Within r²SCAN, NaLi2AlH6 (P21, #4) is found to have an atomic volume of 9 Å³/atom. Within r²SCAN+rVV10, Na2CdSe2 (Cc) (metal: Na) is found to have a reduction potential vs. Na of 1.08 V, a Na capacity of the first reduction step of 169 mAh/g, an oxidative stability limit versus sodium of 1.78 V and a specific capacity for sodium removal in the first oxidation step of 28 mAh/g. Within r²SCAN+rVV10, CsKF2 (Fd-3m, #227) is found to have a calculated bandgap energy of 6.1 eV. LaFeTcO6 (P1, #1) was studied in r²SCAN, where its ρ equals 5.68 g cm⁻³, its E_coh per atom equals 5.67 eV atom⁻¹ and its Fermi-level density of states equals 0.24 per eV per atom.